Computed values

| Compound | Space group | Case | Theory | Remark | top zone-centre optical mode [cm^-1] |
|---|---|---|---|---|---|
| WIr4Al3 | P4/mmm | - | PBEsol | without LO-TO splitting | 433 |
| BaSrZrS4 | P21/m | - | PBEsol | without LO-TO splitting | 413 |
| Cd2HgMgS4 | R3m | - | PET-OMat-S (machine-learned potential) | without LO-TO splitting | 346 |
| LiCu3TiS4 | P-43m | - | HSE06 | without LO-TO splitting | 442 |
| In2Ge2O7 | C2/m | P = 12 GPa | PBEsol | without LO-TO splitting | 1029 |
| Y6C2NO3 | C2/m | at 4 GPa | r2SCAN | without LO-TO splitting | 577 |
| Ni2Zn2Ge | P-3m1 | - | PET-OMat-S (machine-learned potential) | without LO-TO splitting | 260 |
| ZrTi3Ge2 | I4mm | - | PET-OMAD-S (machine-learned potential) | without LO-TO splitting | 314 |
| BaHfP2 | R-3m | - | PBEsol | without LO-TO splitting | 317 |
| NiAs-type PtSn | P63/mmc | -0.75% biaxial strain in the (0001) plane | HISS | without LO-TO splitting | 198 |
| ordered AlP0.5As0.5 | R-3m | +2.4% equibiaxial strain in (0001), other strain components zero | r2SCAN | without LO-TO splitting | 339 |
| HfVGa | P4/nmm | - | PET-OMat-S (machine-learned potential) | without LO-TO splitting | 269 |